When monoclinic Bi1 Sb1 Te3 (P2<sub>1</sub>/m) is calculated with PBEsol0, the calculated electronic band gap is 0.9 eV. We ran LDA+U on SnSi2O6 (C2) (on the lattice of GeSi2O6) and found that its calculated E<sub>g</sub>^dir is 3.333 eV.